Computed values

4H-SiC, V_C–B_Si, 4H polytype, -1 charge state, C1 symmetry / HSE06 at r2SCAN's lattice / average distance between the defect B atom and 3 neighboring C atoms: 1.636 angstrom